Calculated properties

Calculations on an O atom (bonded to 2 Ga and 1 Zn; 2.95 Å from the defect) at an O vacancy (charge +2; the missing O was bonded to 1 In, 2 Ga and 1 Zn; nearest metals Ga at 2.1 Å, Ga at 2.2 Å, In at 2.5 Å, Zn at 2.8 Å and Ga at 3.7 Å) in underdense amorphous InGaZnO4 of density 5.53 g/cm³ with HSE06 on r2SCAN geometries (remark: such values missed their lab check; a learned potential made the glass) yield an electric quadrupole coupling constant C_Q of the O-17 nucleus of -6.46 MHz.